Simulation summary

| compound | symmetry | case | functional | remark | result |
|---|---|---|---|---|---|
| melt-quenched amorphous InGaZnO4 (quench rate 3 K/ps) | - | O atom (bonded to 2 In and 1 Zn; 2.94 Å from the defect) at an O vacancy holding one H (charge -1; as H on metal; the missing O was bonded to 2 Ga and 1 Zn; nearest metals Zn at 1.4 Å, Ga at 1.4 Å, Ga at 2.0 Å, Zn at 3.4 Å and Zn at 3.7 Å) | HSE06 on r2SCAN geometries | such values missed their lab check; a learned potential made the glass; it may ionize in a larger cell; metals trap two of the electrons, and in HSE06 such forms are almost never as stable as charge +1 | C_Q (e²qQ/h) of ¹⁷O 6.21 MHz |
| gas-phase reaction MoOCl3 + SiH4 → Mo(O)HCl2 + SiH3Cl | - | - | r2SCAN-D4//PBE0-D3(BJ) | not checked against measurements | reaction enthalpy change, ΔH_rxn (298 K) 16.1 kJ mol⁻¹ |
| O adatom on clean β-Si3N4(10-10) | - | coverage of 0.76 × 10¹⁴ cm⁻² | r2SCAN+rVV10 | not checked against measurements; a bond of the surface opens | adsorption energy (negative if bound) -6.70 eV; E_ad referenced to 0.5 O2 -3.87 eV |
| Rh_6 cluster on the clean α-MoO3(010) surface | - | minimum-energy configuration found, non-reacted with the surface | r2SCAN+rVV10 | this method missed its lab check | energy released per atom when isolated adatoms aggregate into the cluster (positive if exothermic) 0.38 eV; E_f/atom, referenced to the bulk metal 1.92 eV; mean adsorption energy per atom relative to free atoms (positive = exothermic) 3.87 eV; fragmentation energy into adsorbed clusters of 4 and 2 atoms 0.34 eV; fragmentation energy into adsorbed clusters of 3 and 3 atoms 0.77 eV |
| gaseous SiF | - | name: fluorosilylidyne radical | r2SCAN-D4//ωB97X-D3(BJ) | this method's mean absolute error is over its lab check's limit | electron affinity (adiabatic) 1.03 eV |
| an isolated pair of neutral Mg and Xe atoms | - | lowest electronic state found, head-on collision, by centre-of-mass energy | scalar-relativistic LDA | not checked against measurements | closest-approach distance at 1000 eV 0.537 Å; closest-approach distance at 3000 eV 0.3598 Å |
| the gas-phase dissociative electron attachment e⁻ + 4-MeOC6H4NH2 → C6H6N⁻ (SMILES Nc1cc[c]cc1) + OCH3 | - | parent molecule: 4-methoxyaniline | r2SCAN-D4//ωB97X-D3(BJ) | not checked against measurements | thermochemical onset at 0 K 3.21 eV |
| bixbyite In2O3 | Ia-3 | interstitial N, charge 0, spin 1/2, about C1 symmetry, nucleus: O with 4 In at 2.13 to 2.24 Å, 2.88 Å from the atom with the most spin | HSE06 | - | ¹⁷O HFC principal value A_ii (lowest in magnitude) -2.26 MHz; oxygen-17 hyperfine interaction tensor eigenvalue with the middle absolute value -2.69 MHz; ¹⁷O HFC principal value A_ii (greatest in magnitude) -11.9 MHz; core-polarisation term of the isotropic ¹⁷O HFCC 2.26 MHz |